Task: estimate the SCAN+rVV10 result for Hf2ZrTiS4Se4 (P1) (remark: doubtful).
Answer: electron effective mass 0.61 electron masses

Task: estimate the mBJ+SOC result for As4GeMg2Pb (No. 82).
Answer: electron effective mass 0.11 electron masses

Q: What does MS-B86bl give for CdClIO2PbSr (No. 8)?
A: The electron effective mass is 1.01 electron masses.

Q: What does HSE06 give for Co2P2SSe (No. 4) (remark: doubtful)?
A: The electron effective mass is 1.83 electron masses.

Task: estimate the PBEsol+D3(BJ) result for Al4AsIn2P5 (No. 156).
Answer: electron effective mass 0.35 electron masses

Q: What does vdW-DF2 give for AgTe2Y (No. 19)?
A: The electron effective mass is 0.96 electron masses.

Q: What does r²SCAN give for Be7HgS5Se3 (No. 156)?
A: The electron effective mass is 0.90 electron masses.

Task: estimate the LDA result for Al2Cu3O6Sc (No. 164).
Answer: electron effective mass 0.62 electron masses